rhombohedral Sc<sub>2</sub>RuBiO<sub>6</sub> (space group R3), lattice fixed to that of BiRuFe<sub>2</sub>O<sub>6</sub>; AM05; electronic density of states near the Fermi level (within about 0.2 eV) 0.412 states/eV per atom; spin polarisation near the Fermi level -85.03 %; maximum atom-resolved spin moment 0.734 Bohr magnetons